We ran B3LYP-D4/C-PCM on the first intermediate in the aqueous oxidation of the Si-Sb bond of SiH2(OH)-SbH2 (a cluster model of antimony-doped silicon) by H2O2 (3 further explicit waters, etchant at 1 mol/L, multistep oxidation; at this point: adduct) and found that its internuclear distance of the scissile Si–Sb bond to the leaving group is 2.639 Å.
We ran B3LYP-D4/C-PCM on the first intermediate in the aqueous oxidation of the Si-Sb bond of SiH2(OH)-SbH2 (a cluster model of antimony-doped silicon) by peracetic acid (3 further explicit waters, etchant at 1 mol/L, multistep oxidation; at this point: with the bond whole after the oxidant has split) and found that its internuclear distance of the scissile Si–Sb bond to the leaving group is 2.631 Å.